1. Ca4PNBr2 in P2/m: DFT-HSE06 calculated band gap 2.16 eV
2. Pt3LaSi2 in C2/m: DFT-r2SCAN absorption cross section per particle volume (C_abs/V) for a small sphere immersed in water, 400 to 700 nm 20 μm²/μm³, absorption cross section per particle volume (C_abs/V) for a small sphere immersed in water, 700 to 1350 nm 4.9 μm²/μm³
3. B2 HgLu: DFT-r2SCAN ε_2 at 3 eV excluding the intraband (Drude) term 13, ε_2 at 5 eV excluding the intraband (Drude) term 3.9
4. Zn2Rh5Zr in I4/mmm: DFT-r2SCAN colour parameter L* 84, CIELAB a* 0.00, yellowness (b*) 3, CIELAB chroma C* 3
5. Al3IrMg2 in R-3m: DFT-r2SCAN DOS at E_F 0.31 per eV per atom
6. Sc3WRu4 in R-3m: DFT-r2SCAN optical dielectric constant (real part, 633 nm) 8.1, imaginary permittivity ε″ at 633 nm 31
7. FeAg2SbO6 in P2_1/c: r²SCAN+U mean atoms-in-molecules (AIM) charge on Ag 0.99 e, mean atoms-in-molecules (AIM) charge on Fe 1.97 e, mean atoms-in-molecules (AIM) charge on Sb 3.03 e, mean atoms-in-molecules (AIM) charge on O -1.16 e
8. ZrIn2Na2S6 in C2/m: DFT-r2SCAN closest Zr–S contact distance 2.59 angstrom, closest In–S contact distance 2.62 angstrom, closest Na–S contact distance 2.88 angstrom
9. Cs6GaAs3 in P21/m: r²SCAN+rVV10 energy above the convex hull 0.0 meV atom⁻¹, atomisation energy per atom 2.31 eV per atom, mass density 4.85 g/cm³
10. TiGdNaO4 in P4/nmm: DFT-r2SCAN maximum local spin magnetic moment μ_spin within a sphere 6.84 Bohr magnetons
11. Y2AuZn16 in R3m: DFT-r2SCAN intraband plasma frequency 3.82 eV, √⟨v_F²⟩ 5.85 ×10⁵ m/s, ρ_0 × λ 21.4 ×10⁻¹⁶ Ω m², ħω_p,min 3.69 eV, Drude plasma energy (maximum over directions) 3.89 eV, ρλ product along the best axis 20.1 ×10⁻¹⁶ Ω m²
12. Pt3GdBa4O12 in C2/m: DFT-r2SCAN number of electrons in occupied 5p states per Ba atom 5.9, Ba 5p-band center vs. E_F (occupied states) -11.61 eV, number of electrons in occupied 5d states per Gd atom 1.4, Gd 5d-band center vs. E_F (occupied states) -3.22 eV, number of electrons in occupied 4f states per Gd atom 7.1, Gd 4f-band center vs. E_F (occupied states) -2.46 eV